Calculated properties

an O vacancy near the interface of amorphous HfO2 on amorphous InGaZn4O7, 0.9 Å into the amorphous InGaZn4O7 from interface 2, at a site bonded to 1 Hf + 1 In + 2 Zn by r2SCAN (remark: one site in one model; the glass itself may hold the carrier; the same calculation in HSE06 missed its lab check) → thermodynamic charge-state transition energy (+1/0) measured from the valence band top of amorphous InGaZn4O7 0.88 eV
O-deficient site (V_O) with 2 H added, close to the a-Al2O3/a-InGaZn4O7 interface, in the amorphous InGaZn4O7, 0.2 Å away from interface 2 by HSE06 (remark: one site in one model; one charge is only metastable; includes a wider rearrangement of the stack; this method missed its lab check) → thermodynamic charge-state transition energy (+2/+1) measured from the valence band top of amorphous InGaZn4O7 3.94 eV, thermodynamic charge-state transition energy (+2/0) measured from the valence band top of amorphous InGaZn4O7 3.01 eV